DFT (r2SCAN) run on tetragonal TiCoH4 in I4_1/amd, tetragonal finished: volume = 6.5 Å³ per atom
HSE06+D3 run on monoclinic ZnSbO2Cl in P2_1/m, monoclinic finished: magnetic moment = 0.00 μB per atom
PBE+U linear response, Monte Carlo run on cubic RbFePdF6 in F-43m, cubic, transition: Curie finished: Curie temperature by linear response = 505 K
r²SCAN+rVV10 run on rhombohedral HgReCl6 in R3, rhombohedral finished: formation energy = -0.90 eV per atom
DFT (r2SCAN) run on rhombohedral KYbO2 in R-3m, rhombohedral finished: calculated least direct gap = 0.90 eV
r²SCAN+rVV10 run on MnRh2Se4 in Fd-3m finished: density = 6.68 g/cm³, energy above competing phases = 14 meV/atom, cohesive energy = 4.33 eV/atom
DFT (r2SCAN) run on rhombohedral ZrAl3C3 in R3m, rhombohedral finished: shear modulus = 142 GPa, Young's modulus = 340 GPa
DFT (r2SCAN) run on orthorhombic Cu3N2I3 in Pmma, orthorhombic finished: volume = 25.9 Å³ per atom
r²SCAN+rVV10 run on monoclinic calcium zirconium hexafluoride in P2_1/m, monoclinic finished: calculated least direct gap = 6.78 eV
diffusion Monte Carlo on cohesion (with LDA's fixed nodes, against r²SCAN) run on orthorhombic Y2SeS2 in Fddd, orthorhombic finished: correction by diffusion Monte Carlo to the cohesive energy = 0.07 eV per atom
DFT (r2SCAN) run on L12 MnZn3 in Pm-3m, cubic finished: shear modulus = 60 GPa, Young's modulus = 148 GPa
a fit to the RPA's screening (on r²SCAN's bands) run on tetragonal Zn4Te3S in I-42m, tetragonal finished: inverse range of the screening = 1.20 Å⁻¹
G0W0 from r²SCAN run on cubic perovskite caesium calcium fluoride in Pm-3m, cubic finished: least direct gap by G0W0 from r2SCAN = 11.30 eV, excess of the least direct gap over the band gap by G0W0 from r2SCAN = 0.00 eV
DFT (PBE) run on tetragonal ScTiCu2 in P4/mmm, tetragonal finished: shear modulus = 41 GPa, Young's modulus = 109 GPa
r²SCAN+rVV10 run on monoclinic Th2GeSiF16 in Pm, monoclinic finished: formation energy = -3.68 eV per atom
r²SCAN+U run on pyrochlore Hg2Ni2OF6 finished: largest atomic moment = 1.74 μB, magnetisation = 0.00 T, lead of parallel spins over the best other order = -15 meV per magnetic atom